Calculated properties

Ba8 N2 Rh1 (C2/m, monoclinic) by r²SCAN+rVV10 -> magnetisation μ0M 0.013 T, Fermi-level spin polarization -5 %